Computed values

At the DFT (PBEsol) level, Mg₃RuZn₈ in P3m1 shows a DOS within ~0.4 eV of E_F of 0.249 states/eV per atom.

According to DFT (PBEsol), Cd substituting for Pd (site 3 of 3) in YPd6Cu6 in C2/m (1 in 12) has a DOS within ~0.4 eV of E_F of 0.359 states/eV per atom.